{"formula": "Gd2HfO5", "sg": "Cmcm, No. 63", "case": "T/K = 300", "xc": "r2SCAN", "lattice thermal conductivity [W/mK]": 9.1, "lattice thermal conductivity without isotope scattering [W/mK]": 9.2, "lattice thermal conductivity of a polycrystal with 100 nm grains [W/mK]": 5.7, "lattice component of thermal diffusivity [mm²/s]": 4.4, "heat capacity at constant volume (Cv) [MJ/(m³ K)]": 2.09, "anharmonic phonon linewidth as a percentage of phonon frequency (weighted by heat capacity)": 1.9}
{"formula": "KTi2F7", "sg": "P2/m, No. 10", "xc": "r2SCAN+U", "formation enthalpy [eV/atom]": -3.60}
{"formula": "Cs2LiAsO4", "sg": "Cmc21", "xc": "r2SCAN", "max. EO coefficient rij [pm/V]": 2.47, "maximum n³r [pm/V]": 11.3, "maximum n³r/ε with ε along the applied field [pm/V]": 1.48}
{"formula": "Y3Fe2Al3O12 garnet", "xc": "r2SCAN+U", "√⟨u²⟩ per Cartesian component for Y at 0 K [angstrom]": 0.035, "√⟨u²⟩ per Cartesian component for Fe at 0 K [angstrom]": 0.038, "√⟨u²⟩ per Cartesian component for Al at 0 K [angstrom]": 0.042, "√⟨u²⟩ per Cartesian component for O at 0 K [angstrom]": 0.052}